Simulation summary

Compound, Symmetry, Case, Method, Bader charge of Ga (in the lowest state) [e], Magnetic moment of Ga (in the lowest state) [μB], Relaxation volume (in the lowest state) [Å³], Shortest Ga-Si distance (in the lowest state) [Å], Shortest Ga-Rh distance (in the lowest state) [Å]
RhSi, Pnma, "Ga migration by the interstitial mechanism, axes b < a < c", r2SCAN meta-GGA, 0.51, 0, 16.9, 2.35, 2.40